| compound | case | method | shortest Ag-W distance from the solute [Å] | Bader charge of the Ag solute [e] | Voronoi volume of the Ag solute [Å³] |
|---|---|---|---|---|---|
| Ag segregated at the Σ5 (310)[001] symmetric tilt grain boundary in bcc W | most stable solute configuration, Γ = 1/0.79 atoms/nm² | r2SCAN meta-GGA | 2.59 | -0.56 | 17.5 |